Calculated properties

PBEsol on rescaled r²SCAN geometries gives a freestanding 1.43-nm-thick (100)-oriented thin film of Cu (Fm-3m) (8 atomic layers) (remark: not checked against measurements) an excess energy over the bulk crystal (0 K) of 0.176 eV/atom and an excess energy per nominal surface area (0 K) of 1.78 J/m².
PBEsol on rescaled r²SCAN geometries gives a freestanding 1.19-nm-thick (101)-oriented thin film of MoSi2 (I4/mmm) (12 atomic layers, both faces Si-terminated and cut 0.99 Å above the next Mo layer) (remark: not checked against measurements) an excess energy over the bulk crystal (0 K) of 0.354 eV/atom and an excess energy per nominal surface area (0 K) of 2.53 J/m².
r²SCAN gives a suspended 0.79 nm diameter [100]-oriented nanowire of Nb (Im-3m) (9 atoms per repeat) (remark: not checked against measurements; magnetic here, unlike the bulk, perhaps spuriously) an excess energy over the bulk crystal (0 K) of 1.385 eV/atom and an excess energy per nominal surface area (0 K) of 2.41 J/m².
RPBE on rescaled r²SCAN geometries predicts that a free-standing 0.47 nm diameter [111] nanowire of Mo (Im-3m) (3 atoms per repeat) (remark: not checked against measurements; the relaxation wasn't fully converged) has an excess energy over the bulk crystal (0 K) of 2.362 eV/atom and an excess energy per nominal surface area (0 K) of 2.79 J/m².